Simulation summary

Calculations on an In atom (bonded to 5 O; 2.12 Å from the defect) at an O vacancy (charge +2; the missing O was bonded to 3 In; nearest metals In at 2.1 Å, In at 2.2 Å, In at 2.6 Å, In at 2.7 Å and Zn at 3.6 Å) in amorphous multicomponent oxide with In, Ga and Zn cations in a mole ratio of 3:1:2 with r2SCAN meta-GGA (remark: not checked against measurements; a learned potential made the glass; without the cell's charged background, about 0.2 eV higher per unit of positive charge; with the core hole its sign may differ) yield an In 1s binding energy shift in the initial-state approximation, relative to the In mean in the pristine film of 0.26 eV and a defect-induced initial-state shift in the In 1s binding energy of the same atom of 0.07 eV.
Calculations on Sc-site P at the coincidence interface of Al3Sc(111) on O-terminated α-quartz SiO2(0001) (0.87 nm² of interface per solute atom, surface cell ratio 3:4, relative rotation 30°, residual SiO2 strain 1.7% / 1.7%) with r2SCAN meta-GGA (remark: not checked against measurements; an idealized interface, with no sites tried inside the SiO2; the partner has distorted; a lower structure may exist; the conductor would break within itself first; the fracture surfaces are metastable; the bare oxygen-rich face may have a lower form) yield an E_seg^FS, substitutional solute from bulk Al3Sc to the Al3Sc fracture surface (negative = bound) of -3.55 eV.
Calculations on Cu substituting for Co at the coincidence interface of Si-terminated CoSi2(111) with N-terminated WC-type TaN(0001) (0.86 nm² of interface per solute atom, surface cell ratio 7:12, relative rotation 10.9°, residual TaN strain -2.2% / -2.2%) with GGA-PBEsol (remark: the same calculation in r2SCAN missed its lab check; an idealized interface, with no sites tried inside the TaN; a lower structure may exist; the clean interface may be only metastable; the conductor would break within itself first; the fracture surfaces are metastable) yield a Rice-Wang change in cleavage work per impurity atom (negative when embrittling), impurity left on the CoSi2 side of the cleaved interface of -0.35 eV.
Calculations on the reaction of the ZrO2 model cluster Zr(OH)3-OZr(OH)3 with HF2⁻ and NH4⁺ in water that breaks the Zr–O bond (with 3 extra waters treated explicitly, 1 mol L⁻¹ preassembled etchant, metal first coordinates the incoming group) with ωB97M-V/SMD//B3LYP-D4 (remark: this method missed its lab check; includes the metal's uptake of water; the metal may hold too few waters; forms with a further bridge, which can be much lower, were left out) yield an electronic energy ΔE of the prereaction complex referenced to the free reactants of -140.1 kJ mol⁻¹, an electronic energy ΔE of the first TS (formation of the zirconium-fluorine bond) with the isolated reactants as zero of -127.2 kJ mol⁻¹, an electronic energy of the 1st intermediate (target bond intact, non-water ligand added to the metal) minus the sum of the electronic energies of the isolated reactants of -193.4 kJ mol⁻¹, a TS2 electronic energy (2 × H transfer, vs. free reactants) of -122.6 kJ mol⁻¹, an electronic energy of the second reaction intermediate referenced to the free reactants (before bond cleavage, metal bearing a new non-water ligand) of -185.5 kJ mol⁻¹ and an electronic energy of TS3 (Zr–F bond formation) relative to separated reactants of -170.6 kJ mol⁻¹.
Calculations on ligand substitution in water ([VO2(H2O)4]⁺ + HF ⇄ [VOF(OH)(H2O)3]⁺ + H2O) with ωB97M-V/SMD//B3LYP-D4 with 12 explicit outer waters plus a DLPNO-CCSD(T) correction found without them (remark: not checked against measurements, and ωB97M-V/SMD's mean absolute error on binding constants is 1.8 log units) yield a log10 equilibrium constant (25 °C) of -5.4.
With rev-vdW-DF2, we obtain for cyclo[C(C)CHCHCHCH]* on Ru(0001) a closest C(ads)–Ru(surf) contact of 2.02 Å and a maximum C-C bond length within the adsorbate of 1.50 Å.
Calculations on the elementary step CCNH2* + * → CNH2* + C* on Co(0001) with harmonic transition-state theory on r2SCAN+rVV10//rev-vdW-DF2 (remark: the same calculation in rev-vdW-DF2 missed its lab check on barriers) yield a log10 of the forward rate coefficient in s⁻¹ at 200 °C of -1.8, a log10 of the forward rate coefficient in s⁻¹ at 300 °C of 0.7, a log10 of the forward rate coefficient in s⁻¹ at 400 °C of 2.5 and a base-10 logarithm of the per-site reverse rate constant in s⁻¹ at 300 °C and unit coverages of 6.5.
Calculations on the oxidation of the In–P bond in the InP cluster model In(OH)2(H2O)-PH2 by H2O2 in aqueous solution (3 additional explicit water molecules, 1 M etchant, stepwise oxidation) with DLPNO-CCSD(T)/CBS//B3LYP-D4 plus ωB97M-V/SMD solvation (remark: this method missed its lab check; the change with temperature is unreliable; the metal has fewer neighbors than in many solids, so may react far more easily than its film; the metal may hold too few waters; ωB97M-V's barriers on metals are below measured ones) yield a decadic logarithm of the Eyring–Polanyi rate per bond in s⁻¹ at 80 °C with etchant at 1 mol dm⁻³ of -2.4.
With rev-vdW-DF2//r2SCAN+rVV10, we obtain for the reaction AlEt3 → AlEt2* + Et* (AlEt3 = triethylaluminium) at a full inhibitor layer of aniline (bound by aniline → C6H6N* + ½ H2; 2.0 per nm²), less one molecule per cell, on clean tungsten (110) surface (lateral cell area: 1.48 nm²) (remark: not checked against measurements; an unconfirmed saddle) a transition-state energy relative to the separated reactants of -2.06 eV, a transition-state energy relative to the adsorbed state of 0.11 eV and a change in transition-state energy due to the inhibitor (inhibited − uninhibited, most favorable site on each) of 0.20 eV.
With r2SCAN+rVV10, we obtain for initially bare α-Al2O3(0001), after adsorbing 10.2 HF per nm² (1.37 nm² cell) (remark: a rebuilt layer, which a real surface needn't reach) a Q_Bader (mean) of added F bound to 2 Al of -0.90 e and a d(F-Al), mean for added F bonded to 2 Al of 1.831 Å.
With r2SCAN meta-GGA, we obtain for a melt-quenched TaN interlayer about 10 Å thick between bcc W(110) electrodes (lowest-energy of 3 small samples, layers listed bottom to top, close-packed rows parallel) (remark: a learned potential made the glass) a Bader charge of interlayer N, averaged over atoms of -1.69 e and a Bader charge of interlayer Ta, averaged over atoms of 1.56 e.
Calculations on the reaction O-H* + Hf(MeCp)2Me(OMe) → O-Hf(MeCp)2Me* + MeOH (Hf(MeCp)2Me(OMe) = methoxo(methyl)bis(methylcyclopentadienyl)hafnium) on amorphous SiO2 with 4.1 OH per nm² (1.45 nm² cell, gas at 10 Pa) with transition-state theory on optB88-vdW//r2SCAN+rVV10 (remark: r2SCAN+rVV10 missed its lab check on sticking probabilities; one patch of a glass that a learned potential made; the reference surface relaxed to a lower form; the slab has a lower form) yield a log10 of the net turnover frequency in s⁻¹ at 150 °C, neglecting competing reactions of 2.7, a log10 of the net turnover frequency in s⁻¹ at 250 °C, neglecting competing reactions of 3.9, a log10 of the net turnover frequency in s⁻¹ at 350 °C, neglecting competing reactions of 3.5 and a log10 of the net turnover frequency in s⁻¹ at 450 °C, neglecting competing reactions of 2.5.
Calculations on Ti_{Ga} in β-Ga2O3 (C2/m) (4i Wyckoff site, 6 O neighbours, mean distance 2.00 Å) with HSE06 hybrid DFT yield a minimum Ti–O interatomic distance in charge state +1 of 1.86 Å, an off-center displacement of Ti (charge state +1) of 0.07 Å, a minimum Ti–O interatomic distance in charge state 0 of 1.96 Å and an off-center displacement of Ti (charge state 0) of 0.02 Å.
Calculations on Al(CH3)3 adsorbed on Al/Ir-terminated IrAl(110) with rev-vdW-DF2 (remark: this method missed its lab check; a bond is so stretched that an adsorbate may be little more than its pieces; some starts fell apart, so it may be short-lived) yield an E_ads (negative if bound) of -1.81 eV and an E_form (ref. Al(s), CH4(g), H2(g)) of 0.20 eV.
Calculations on the neon–hafnium neutral-atom pair in isolation (lowest unrestricted SCF solution located) with scalar-relativistic r2SCAN yield an expectation value of S² at a separation of 0.25 Å of 0.00, an expectation value of S² at a separation of 0.3 Å of 0.00, an expectation value of S² at a separation of 0.35 Å of 0.00, an expectation value of S² at a separation of 0.4 Å of 0.00, an expectation value of S² at a separation of 0.45 Å of 0.00 and an expectation value of S² at a separation of 0.5 Å of 0.00.
Calculations on H_{As} in zinc-blende GaAs (F-43m) (1E20 defects/cm3 of charge -2, H shifted off its lattice site (interstitial-like, adjacent vacancy), phonon scattering by carriers not included) with PBEsol (partly with r2SCAN force constants) + T-matrix and Boltzmann transport (remark: the same calculation in r2SCAN missed its lab check on dopants that give free carriers; the defect's scattering is probably a little low; from a small supercell, whose images affect the defect strongly; rough, as an atom is too loosely held to be harmonic; rough, as it relaxed to another structure than r2SCAN's; that move may be an artifact of one k-point; rough, as its distortion may be an artifact of one k-point) yield an average defect scattering rate of 0.5 THz phonons from the force-constant difference alone of 77 ns⁻¹, an average defect scattering rate of 1 THz phonons from the force-constant difference alone of 31 ns⁻¹, an average defect scattering rate of 1.5 THz phonons from the force-constant difference alone of 61 ns⁻¹, an average defect scattering rate of 2 THz phonons from the force-constant difference alone of 84 ns⁻¹, an average defect scattering rate of 3 THz phonons from the force-constant difference alone of 84 ns⁻¹ and an average defect scattering rate of 4 THz phonons from the force-constant difference alone of 220 ns⁻¹.
Calculations on tungsten on an aluminum site at an antiphase domain boundary lying on (112) in RuAl (Pm-3m) (R = 1/2[11-1], after in-plane sliding away from the ideal structure) with PBEsol on r2SCAN geometries (remark: not checked against measurements; may be too low, as whole planes slid) yield a segregation energy at the site closest to the fault plane (negative = bound) of 0.397 eV and an E_seg at the most stable site near the fault, negative for binding of 0.349 eV.
Calculations on an O atom (in O3Ru; bonded to Ru, and to Si of the surface; accepting an H bond from O) of reacted RuO4 (split into O2Ru (on Si) and 2 × O (on Si)) on Si(100)-(2×1) slab with one OH at the same end of every dimer in a row and one H at the opposite end (at a coverage of 0.85/nm²) with HSE06 ΔSCF on r2SCAN+rVV10 geometries (remark: not checked against measurements; other products may be lower; less sure, as electrons probably drifted into a level that the hole pulls down) yield an O 1s core-level shift with respect to Ru-bound O in gaseous RuO4 of -5.12 eV.
Calculations on Mg and Ta co-doped wurtzite GaN (4.17% and 2.08% of cation sites, respectively) (0 GPa, Ga45Mg2TaN48 quasirandom supercell, single configuration) with GGA-PBEsol (remark: the same calculation in r2SCAN+rVV10 missed its lab check) yield an ion-clamped dielectric constant perpendicular to c of 5.90 and an out-of-plane optical dielectric constant (parallel to c) of 6.11.
With rev-vdW-DF2, we obtain for TaNF3(ads) → TaNF2(ads) + F(ads) on ε-TaN(10-11) (N termination) (remark: this method missed its lab check) an activation energy from the adsorbed reactant of 0.48 eV.
With B2GP-PLYP-D3(BJ)//ωB97X-D3(BJ), we obtain for the gas-phase dissociative ionization e⁻ + Al(MeCp)Me → AlMe + MeCp⁺ + 2 e⁻ (remark: not checked against measurements; a ground state's spin is unsure) a thermodynamic energy threshold E_thr at 0 K of 9.83 eV.
Calculations on Fe_{Cu} in Cu (Fm-3m) with RPBE + defect scattering theory yield a residual resistivity per atomic percent in the dilute limit of 6.93 μΩ cm per at.%.
Calculations on the gas-phase reaction Ga(OtBu) → Ga(OH) + Me2C=CH2 with transition-state theory on PBE0-D3(BJ) (remark: not checked against measurements) yield a log10 of the high-pressure-limit rate constant in s⁻¹ at 200 °C of -14.2, a log10 of the high-pressure-limit rate constant in s⁻¹ at 300 °C of -9.4 and a log10 of the high-pressure-limit rate constant in s⁻¹ at 400 °C of -5.9.
With harmonic transition-state theory on optB88-vdW//rev-vdW-DF2, we obtain for the surface reaction Si3H8(ad) → SiH3SiH2(ad) + SiH3(ad) on Si-terminated TiSi2(021) (C49 phase, axis order a < c < b) (remark: the same calculation in rev-vdW-DF2 missed its lab check on barriers; an adsorbate has partly split; further bonds break past the saddle) a log10 of the forward rate coefficient in s⁻¹ at 200 °C of 11.3, a log10 of the forward rate coefficient in s⁻¹ at 300 °C of 11.6 and a log10 of the forward rate coefficient in s⁻¹ at 400 °C of 11.8.
Calculations on the gas-phase dissociative ionization e⁻ + Sn(OH)(dmamp) → Sn(OH)⁺ + dmamp + 2 e⁻ (dmamp: 1-dimethylamino-2-methyl-2-propoxo) with B2GP-PLYP-D3(BJ)//ωB97X-D3(BJ) (remark: not checked against measurements) yield a thermodynamic energy threshold E_thr at 0 K of 11.08 eV.
Calculations on interstitial B in zinc-blende InP (F-43m) (charge +1, no free-carrier scattering, 1e20 defects/cm³) with HSE06 (partly with r2SCAN force constants) + T-matrix and Boltzmann transport (remark: the same calculation in r2SCAN missed its lab check on dopants that give free carriers; the defect's scattering is probably a little low) yield a mode-averaged phonon-defect scattering rate at ν = 0.5 THz of 0.062 ns⁻¹, a mode-averaged phonon-defect scattering rate at ν = 1 THz of 2.5 ns⁻¹, a mode-averaged phonon-defect scattering rate at ν = 1.5 THz of 86 ns⁻¹, a mode-averaged phonon-defect scattering rate at ν = 2 THz of 51 ns⁻¹ and a mode-averaged phonon-defect scattering rate at ν = 3 THz of 38 ns⁻¹.
With GGA-PBEsol, we obtain for a free-standing [100] nanowire (d = 1.27 nm) of CoAl (Pm-3m) (32-atom Al16Co16 repeat unit) (remark: this method missed its lab check on elements' work functions) a work function of 4.32 eV.
With r2SCAN+rVV10, we obtain for one Mo atom on free-standing graphene with a single C vacancy under 6% biaxial tensile strain (remark: this method missed its lab check) a binding energy at the most stable site, relative to the free atom (positive = bound) of 8.16 eV, an E_TS (through-sheet penetration, free atom = 0) of -6.51 eV, a lowest-energy-site energy with respect to bulk molybdenum of -2.17 eV, a ΔE_TS for passing through the sheet (ref. bulk Mo) of -0.52 eV, an energy at the most stable site relative to an adatom on the pristine sheet of -7.52 eV and an energy of the penetration transition state referenced to the adatom on the pristine sheet of -5.87 eV.
Calculations on AlH2Cl on Al-terminated γ-TiAl(110) with rev-vdW-DF2 (remark: this method missed its lab check on binding energies; a bond is so stretched that an adsorbate may be little more than its pieces) yield a Gibbs adsorption energy within the harmonic approximation at 200 °C and 10 Pa of -0.82 eV, a Gibbs adsorption energy within the harmonic approximation at 300 °C and 10 Pa of -0.56 eV and a Gibbs adsorption energy within the harmonic approximation at 400 °C and 10 Pa of -0.31 eV.
With ωB97X-D3(BJ), we obtain for gaseous GaPhCl2 (name: dichloro(phenyl)gallium) a distance from central Ga to ligand C of 1.923 Å, a distance from central Ga to ligand Cl of 2.131 Å, a C–Ga–Cl angle of 122 ° and an angle Cl-Ga-Cl of 116 °.
With r2SCAN-D4//rev-vdW-DF2, we obtain for the sublimation In2(C7H13N2)2(Me)4(s) → In2(C7H13N2)2(Me)4(g) (C7H13N2 has SMILES CC(C)[N-]C1=NCCC1) (molecular crystal, space group P21/c, 2 formula units per primitive cell, hypothetical packing copied from the Al analogue) (remark: the same calculation in rev-vdW-DF2 missed its lab check on differences between like compounds; the real compound may be bridged, and far less volatile) a sublimation energy at 0 K without ZPE of 127.9 kJ mol⁻¹, a sublimation enthalpy at 298 K, estimated as the static lattice energy magnitude minus 2RT of 123.0 kJ mol⁻¹ and a D4 dispersion correction to the static sublimation energy of 85.7 kJ mol⁻¹.
With r2SCAN with semicore states, we obtain for an O atom (bonded to 1 In, 2 Ga and 1 Zn at 1.87 to 2.09 Å) in amorphous multicomponent oxide with In, Ga and Zn cations in a mole ratio of 2:3:1 (no defects, quench #2) (remark: such values missed their lab check; a learned potential made the glass) an oxygen-17 quadrupolar coupling C_Q of 2.05 MHz.